Simulation summary

ordered Ga0.6Al0.4As [Cm, monoclinic], substitutional tellurium on the arsenic site (site 4 of 5), on 1 of 15 sublattice sites; PBE+D3(BJ); theoretical max. energy gap near E_F 0.371 eV; theoretical E_gap (HOMO-LUMO) 0.000 eV; vs lab value: Ga0.6Al0.4As (alloy, F-43m): band gap = 1.92 eV (film, 296 K, band-edge photoluminescence peak energy, composition by AES)
ordered Cd0.5Zn0.5Se0.75Te0.25(0 1 0) [Cm, monoclinic], film thickness 8.4 Å; PBE0@PBE; theoretical smallest direct gap 3.141 eV
2H-TaS2 [P63/mmc], sheet, 1 layer; PBE+D3(BJ); E_form -1.1 eV/atom
Ca2Pb3Sb3 [P-4m2, tetragonal]; PET-OMat-S (machine-learned potential); stiffness matrix element C44 4.32 GPa; highest Γ-point phonon frequency of the simulation cell 146.7 1/cm
ordered Hf0.5Ti0.5Br4 [P2, monoclinic]; PBE+D3(BJ); V/N 31 A^3/atom
As2S3 [C2/m, monoclinic], substitutional tin on the arsenic site (6-fold site), on 1 of 12 sublattice sites; r²SCAN0; theoretical max. energy gap near E_F 1.064 eV; theoretical E_gap (HOMO-LUMO) 0.000 eV; vs lab value: undoped As2S3 (amorphous): optical gap = 2.28 eV (300 K, photon energy where absorption coefficient is 100 cm-1, optical absorption)
BaAl4 [Immm, orthorhombic], neutral aluminum vacancy (5-fold site), -3% biaxial strain in the (100) plane, 25-atom supercell; PBE; average outward displacement of the defect's nearest neighbors -0.240 Å; maximum atomic displacement in the host lattice 0.330 Å
LaNbO4 [I41/a], (001) surface, 5.9 Å film; PBE; VBM depth below vacuum 6.8 eV
rutile MoO2; revPBE; magnetization M 0.7 μB/atom
c-Si; HSE06; theoretical band gap 1.2 eV; vs lab value: band gap = 1.12 eV (adamantine, 300 K)
ordered YSc0.5Ga0.5N2 [Cm, monoclinic]; PBEsol (remark: doubtful); ε_∞ (isotropic average) 9.600; zero-frequency electronic refractive index (directional average) 3.098
NiCoAl(1 1 0) [F-43m, cubic], film thickness 9.7 Å; revPBE (remark: doubtful: it includes the strain energy of another functional's geometry); surface energy 1.3 J m-2
ordered Hf0.5Zr0.5O2(0 1 0) [Pmmn, orthorhombic], film thickness 7.2 Å; PBE; surface energy 0.9 J m-2
HfRu2IrO8 [Pmmm, orthorhombic], neutral oxygen vacancy (next to 2 Hf and 1 Ir), 24-atom cell, chemical potentials of the pure elements; PBE; E_form 4.1 eV
In3Ga3P2Sb4 [P2, monoclinic]; PBE; length of lattice vector a 6.200 Å; b 6.279 Å; cell length c 9.709 Å
Al3P2As(11-20) [P3m1, trigonal], film thickness 9.8 Å; PBE+D3; conduction band minimum below the vacuum level 4.5 eV
CoCrSi2(0 0 1) [P21, monoclinic], film thickness 9.1 Å; PBE; magnetization M 0.4 μB/atom
BaFe2S4 [I4/m, tetragonal]; r2SCAN; density of states within about 0.2 eV of the Fermi energy 0.620 states/eV per atom
1T-HfS2; rev-vdW-DF2; E_form -1.8 eV/atom
Ga5AlN6 [P3m1, trigonal], substitutional germanium on the gallium site (site 5 of 5), on 1 of 20 sublattice sites; PBE (remark: doubtful); ΔE_sub 2.1 eV
In2PAs [R3m], (11-20) surface, 10.6 Å film; HSE06; conduction band minimum below the vacuum level 3.9 eV
ZnAg3 [P63/mmc, hexagonal], neutral zinc antisite on the silver site, silver-rich, 24 atoms/cell; MACE-MPA-0 (machine-learned potential); E_form 0.1 eV
GaAlO3, slab cut parallel to the (0001) plane, about 9 Å thick, with bismuth in place of the outermost gallium; HSE06@PBE; conduction band minimum below the vacuum level 0.9 eV
B20 CoGe [P213], (001) surface, 6.9 Å film; PBEsol; ⟨d_NN⟩ 2.335 Å; height difference between the highest and lowest nuclei in the film 5.439 Å; separation of the closest pair of atoms 2.299 Å
Sn2GeSeTe2(0 1 0) [P21/m, monoclinic], film thickness 6.5 Å; PBE; surface energy 0.3 J m-2
ordered Ge0.5SiSn0.5C(0 1 0) [Cm, monoclinic], film thickness 5.2 Å; PBEsol; E_vac − E_F 5.0 eV
rhombohedral MoS2, 2D sheet, layer count 4; PBE+D3(BJ); energy of cleavage 0.6 J m-2
Co2CuAl(0 0 1) [C2/c, monoclinic], film thickness 8.3 Å; r2SCAN (remark: doubtful: it includes the strain energy of another functional's geometry); surface energy 1.6 J m-2
YSc2InN4 [I-4m2, tetragonal]; PBEsol; average electron effective mass 0.28 m0
HfPtSeSTe2, sheet; rSCAN (remark: doubtful); E_vac − E_F 4.5 eV
AuCuAl4 [I422, tetragonal]; EAM (force field); min. optical phonon freq. at Γ (imag. as negative) 14.45 1/cm
FeNiTe2 [P-3m1], (11-20) surface, 3.9 Å film; MACE-MPA-0 (machine-learned potential); surface energy 0.2 J m-2